Simulation summary

GGA-PBEsol gives Ac₄N₂O₃ [C2/m, monoclinic] a mean distance between the O site and its first-shell neighbors of 2.724 angstrom.
HSE predicts that Li₃POSe₃ [Cm, monoclinic] has a mean distance between the O site and its first-shell neighbors of 1.567 angstrom.
r²SCAN gives Li2SiO3 [Cc] a mean distance between the O site and its first-shell neighbors of 1.645 angstrom.
r²SCAN+D3(BJ) predicts that ZrTiO4Br4 [C2] has a mean distance between the O site and its first-shell neighbors of 1.447 angstrom.